When TlPbI3 (Cmcm) is calculated with r2SCAN meta-GGA, the electronic permittivity by r2SCAN is 6.15.